DFT results

## tetragonal SrRuO$_3$ (strontium ruthenium oxide) (I4/mcm), phosphorus substitutional on ruthenium, 1/8 substitution
PBEsol results
density of electronic states g(E) within roughly 0.4 eV on either side of the Fermi level: 0.531 states/eV per atom
spin polarisation in the vicinity of the Fermi level: -12.07 %
net μ$_{spin}$ per cell: 8.146 μ_B
maximum site-projected spin moment: 1.054 μ_B

## rhombohedral La$_3$Y$_5$S$_8$ (lanthanum yttrium sulfide) (R-3m)
LDA results
density of electronic states g(E) within roughly 0.4 eV on either side of the Fermi level: 0.514 states/eV per atom